Calculated properties

According to DFT (PBEsol), a neutral vacancy on the Cl sublattice (1-fold site) in Cs₂InCl₅ (I4mm, no. 107) (32-atom cell, from the pure elements) has a formation enthalpy of 2.68 eV.
According to DFT (PBEsol), a neutral As-on-Ca antisite in CaScAsO (Pmma) (32-atom cell, from the pure elements) has a formation enthalpy of 4.85 eV.
According to HSE06 hybrid DFT, a neutral Y-on-Ni antisite (site 3 of 4) in Y3PtNi8 (Cm) (36-atom cell, from the pure elements) (remark: doubtful: it includes the strain energy of another functional's geometry) has a formation enthalpy of 0.91 eV.
At the SCAN+rVV10 level, a neutral vacancy on the Fe sublattice in Fe₂Al₃ (I4/mmm, no. 139) (25-atom cell, Fe-rich) (remark: doubtful: it includes the strain energy of another functional's geometry) shows a formation enthalpy of 1.15 eV.
According to HSE06 hybrid DFT, a neutral Se interstitial in MgSc5Se6 (C2/m) (36-atom cell, from the pure elements) (remark: doubtful: it includes the strain energy of another functional's geometry) has a formation enthalpy of 1.59 eV.
At the DFT-LDA level, a neutral H interstitial in Sc₈As₃Te₄S (R3̄m, no. 166) (32-atom cell, from the pure elements) (remark: doubtful: it includes the strain energy of another functional's geometry) shows a formation enthalpy of 0.15 eV.
According to MACE-MPA-0 (machine-learned potential), a neutral vacancy on the N sublattice (next to 2 Ta) in LaTa₂N₄ (Cmcm, no. 63) (42-atom cell, from the pure elements) has a formation enthalpy of 2.66 eV.
At the HSE06 hybrid DFT level, a neutral Kr interstitial in Ir2Al3 (P-3m1) (45-atom cell, Al-rich) (remark: doubtful: it includes the strain energy of another functional's geometry) shows a formation enthalpy of 3.67 eV.
According to HSE06 hybrid DFT, neutral Se on the Sb site in In₃SbSe₂ (I4/mmm, no. 139) (30-atom cell, from the pure elements) (remark: doubtful: it includes the strain energy of another functional's geometry) has a formation enthalpy of -0.69 eV.
According to DFT (PBEsol), a neutral vacancy on the Sn sublattice (site 2 of 4) in Sn₄Ge₂STe₅ (P3m1, no. 156) (36-atom cell, from the pure elements) has a formation enthalpy of 0.77 eV.
According to MS1, a neutral S-on-Se antisite in Y4Se3S (Pm-3m) (32-atom cell, from the pure elements) (remark: doubtful: it includes the strain energy of another functional's geometry) has a formation enthalpy of -0.60 eV.
At the r2SCAN meta-GGA level, a neutral vacancy on the As sublattice (site 2 of 3) in ordered In₀.₁₂₅Al₀.₈₇₅P₀.₆₂₅As₀.₃₇₅ (Cm, no. 8) (32-atom cell, from the pure elements) shows a formation enthalpy of 3.70 eV.
According to r2SCAN+D3(BJ)-ATM, a neutral In-on-Se antisite (site 5 of 6) in In5Ga3Te2Se6 (P3m1) (48-atom cell, from the pure elements) (remark: doubtful: it includes the strain energy of another functional's geometry) has a formation enthalpy of 2.47 eV.
According to HSE06 hybrid DFT, a neutral vacancy on the O sublattice (site 5 of 6) in Sc₂ZnVO₆ (P1, no. 1) (30-atom cell, from the pure elements) (remark: doubtful: the cell isn't fully relaxed) has a formation enthalpy of 4.46 eV.
At the HSE06 hybrid DFT level, a neutral N vacancy (next to 5 Ti and 1 V) in Ti3VC2N2 (Cm) (32-atom cell, from the pure elements) (remark: doubtful: it includes the strain energy of another functional's geometry) shows a formation enthalpy of 2.07 eV.
At the r2SCAN+rVV10 level, a neutral vacancy on the Si sublattice (site 2 of 4) in ordered Ge₀.₃Si₀.₇ (I4̄m2, no. 119) (50-atom cell, Si-rich) shows a formation enthalpy of 4.05 eV.
According to vdW-DF-C09, a neutral native S interstitial in TiSn₃S₆Se₂ (P3̄m1, no. 164) (36-atom cell, from the pure elements) (remark: doubtful: it includes the strain energy of another functional's geometry) has a formation enthalpy of 1.22 eV.
According to HSE06 hybrid DFT, a neutral vacancy on the Bi sublattice in Sr₂Au₃Bi (Fmmm, no. 69) (36-atom cell, from the pure elements) (remark: doubtful: it includes the strain energy of another functional's geometry) has a formation enthalpy of 1.88 eV.
At the DFT-LDA level, a neutral vacancy on the Te sublattice (7-fold site) in K₃SiTe₃ (C2/m, no. 12) (28-atom cell, from the pure elements) shows a formation enthalpy of 2.02 eV.
According to r2SCAN meta-GGA, a neutral vacancy on the Ru sublattice in Nb₇Ru (I4/mmm, no. 139) (32-atom cell, Nb-rich) has a formation enthalpy of 3.12 eV.
At the HSE06 hybrid DFT level, neutral Ca on the Pd site in CaPd₄Au₈ (C2/m, no. 12) (26-atom cell, from the pure elements) (remark: doubtful: it includes the strain energy of another functional's geometry) shows a formation enthalpy of -0.52 eV.
According to MS-PBEl, neutral Hf on the Sc site (next to 12 Al and 4 Sc) in Sc₃HfAl₈ (Cm, no. 8) (36-atom cell, from the pure elements) (remark: doubtful: it includes the strain energy of another functional's geometry) has a formation enthalpy of 0.14 eV.
At the DFT-LDA level, a neutral Ga-on-Cr antisite in CrGaAl2 (I4/mmm) (32-atom cell, from the pure elements) (remark: doubtful: it includes the strain energy of another functional's geometry) shows a formation enthalpy of 1.28 eV.
According to HSE06 hybrid DFT, a neutral vacancy on the Ag sublattice (site 2 of 4) in Au₄Ag₇Sb (C2/m, no. 12) (36-atom cell, from the pure elements) (remark: doubtful: it includes the strain energy of another functional's geometry) has a formation enthalpy of 0.73 eV.
At the MACE-MPA-0 (machine-learned potential) level, neutral B on the Ru site in Mg₃Ru₃Ga₂B (P6̄2m, no. 189) (27-atom cell, from the pure elements) shows a formation enthalpy of 1.34 eV.
At the PET-OMat-S (machine-learned potential) level, a neutral vacancy on the Cd sublattice (site 4 of 5) in Cd₅ZnTe₆ (Pm, no. 6) (24-atom cell, from the pure elements) shows a formation enthalpy of 2.44 eV.
At the r2SCAN+SOC level, a neutral vacancy on the Pt sublattice (site 2 of 3) in Pt₅Sn (Cmmm, no. 65) (36-atom cell, Sn-rich) (remark: doubtful: it includes the strain energy of another functional's geometry) shows a formation enthalpy of 0.56 eV.
At the DFT (PBEsol) level, a neutral Ag-on-Pd antisite (next to 6 Ag, 4 Pd and 2 Sn) in Pd6Ag5Sn (P2/m) (24-atom cell, from the pure elements) shows a formation enthalpy of 0.31 eV.
According to DFT (PBEsol), neutral Te on the Ge site in Ag₂GeTe₃ (Cm, no. 8) (30-atom cell, from the pure elements) has a formation enthalpy of 0.87 eV.
According to DFT (PBEsol), a neutral C interstitial in Ti2Ta5 (I4/mmm) (35-atom cell, Ta-rich) (remark: doubtful: the cell's symmetry or starting geometry may have kept it from a lower structure) has a formation enthalpy of -0.28 eV.
According to DFT (PBEsol), a neutral vacancy on the Cr sublattice in RbLiCrO₄ (P31c, no. 159) (42-atom cell, from the pure elements) has a formation enthalpy of 14.95 eV.
At the BEEF-vdW level, neutral Se on the S site (site 1 of 3) in Ge₇S₃Se₄ (Cm, no. 8) (42-atom cell, from the pure elements) (remark: doubtful: it includes the strain energy of another functional's geometry) shows a formation enthalpy of 0.28 eV.